Crystal; Space group; Functional; Result; measured
magnesium zirconium oxide MgZrO3; R-3; DFT (r2SCAN); "density 4.70 g/cm³; energy above competing phases 73 meV/atom; cohesive energy 6.54 eV/atom"; -
SiSe2; I-42d; DFT (r2SCAN); "density 3.89 g/cm³; energy above competing phases 17 meV/atom; cohesive energy 3.75 eV/atom"; SiSe2 (phase not stated): density 3.665 g/cm³, cohesive energy 3.61 eV per atom (heats of formation)
hafnium iron silicide HfFeSi; Pnma; DFT (r2SCAN); "density 9.75 g/cm³; energy above competing phases -60 meV/atom; cohesive energy 5.92 eV/atom; states at Fermi level 0.21 per eV per atom"; -
CuAl3P2Te2; P-4m2; DFT (r2SCAN); "density 4.05 g/cm³; energy above competing phases 39 meV/atom; cohesive energy 3.80 eV/atom"; -
forsterite (Mg2SiO4); Pnma; DFT (r2SCAN); "density 3.23 g/cm³; energy above competing phases -28 meV/atom; cohesive energy 5.86 eV/atom"; density 3.22 g/cm³ (olivine)
Ba-Au compound BaAu5; P6/mmm; r²SCAN+rVV10; "density 14.26 g/cm³; energy above competing phases -39 meV/atom; cohesive energy 4.01 eV/atom; states at Fermi level 0.479 per eV per atom"; -
HfNbN; P4/nmm; DFT (r2SCAN); "density 11.24 g/cm³; energy above competing phases 45 meV/atom; cohesive energy 7.09 eV/atom; states at Fermi level 0.49 per eV per atom"; -
SbF3; Ama2; r²SCAN+D4; "density 4.66 g/cm³; energy above competing phases -80 meV/atom"; density 4.42 g/cm³ (single crystal, X-ray density, X-ray diffraction)
Sr; Fm-3m; DFT (r2SCAN); "density 2.57 g/cm³; cohesive energy 1.79 eV/atom; states at Fermi level 1.54 per eV per atom"; density 2.582 g/cm³ (293 K), cohesive energy 1.72 eV per atom (0 K)
tetragonal NaAlH4; -; optB86b-vdW; "density 1.32 g/cm³; energy above competing phases -19 meV/atom"; density 1.28 g/cm³ (tetragonal)
yttrium indium oxide Y3InO6; Pnnm; DFT (r2SCAN); "density 6.29 g/cm³; energy above competing phases 81 meV/atom; cohesive energy 6.47 eV/atom"; -
Sb2OSeS; C2/m; r²SCAN+rVV10; "density 5.39 g/cm³; energy above competing phases 3 meV/atom; cohesive energy 3.53 eV/atom"; -
BaSn3S4; Pm; DFT (r2SCAN); "density 4.77 g/cm³; energy above competing phases 43 meV/atom; cohesive energy 3.91 eV/atom"; -
HoNiC2; Amm2; DFT (r2SCAN); "density 8.67 g/cm³; energy above competing phases -72 meV/atom; states at Fermi level 0.25 per eV per atom"; -
Cu3SiSe4; I-42m; DFT (r2SCAN); "density 5.41 g/cm³; energy above competing phases -16 meV/atom; cohesive energy 3.67 eV/atom; states at Fermi level 0.70 per eV per atom"; -
Hf4CN; I41md; r²SCAN+rVV10; "density 13.05 g/cm³; energy above competing phases 38 meV/atom; cohesive energy 7.62 eV/atom; states at Fermi level 0.42 per eV per atom"; -
niobium vanadium carbide Nb2VC2; R-3m; DFT (r2SCAN); "density 7.21 g/cm³; energy above competing phases 89 meV/atom; cohesive energy 7.11 eV/atom; states at Fermi level 0.38 per eV per atom"; -
BaCuO2; Cmcm; r²SCAN+U; "density 5.86 g/cm³; energy above competing phases -25 meV/atom"; -
LaPoF; P63/mmc; DFT (r2SCAN); "density 7.98 g/cm³; energy above competing phases 12 meV/atom; cohesive energy 5.19 eV/atom"; -
Ta-Ni-Os compound TaNiOs; P21/m; DFT (r2SCAN); "density 16.61 g/cm³; energy above competing phases 190 meV/atom; cohesive energy 7.10 eV/atom; states at Fermi level 0.85 per eV per atom"; -
Mn-Fe-Ga compound MnFe6Ga6; Immm; DFT (r2SCAN); "density 7.53 g/cm³; energy above competing phases -11 meV/atom; cohesive energy 3.86 eV/atom; states at Fermi level 0.33 per eV per atom"; -
CdGa4Sb4Se; R3m; r²SCAN+rVV10; "density 5.59 g/cm³; energy above competing phases 7 meV/atom; cohesive energy 3.04 eV/atom"; -
LiCa4B3N6; Im-3m; DFT (r2SCAN); "density 2.65 g/cm³; energy above competing phases -41 meV/atom; cohesive energy 5.43 eV/atom"; density 2.626 g/cm³ (cubic, X-ray density)
ZrGeTe3; Pnma; DFT (r2SCAN); "density 5.40 g/cm³; energy above competing phases 43 meV/atom; cohesive energy 3.91 eV/atom"; -